DFT results

Formula	Symmetry	System	Theory	Remark	Result
Cu4 Nb5 Si4	I4/m	cell and coordinates from the r²SCAN meta-GGA	r2SCAN + Boltzmann transport with a constant mean free path	this method missed its lab check; the bands' parts of the mean Hall coefficient nearly cancel, so unequal scattering could change even its sign	295 K ordinary Hall coeff. (low field, B along a, − for electrons, + for holes) 1.61 ×10⁻¹⁰ m³/C; normal Hall coefficient at 295 K in a weak magnetic field parallel to c (negative for n-type conduction) -6.69 ×10⁻¹⁰ m³/C; orientationally averaged weak-field ordinary Hall coefficient at 295 K -1.15 ×10⁻¹⁰ m³/C
bare W(110)	-	-	r2SCAN+rVV10	-	electron work function 4.99 eV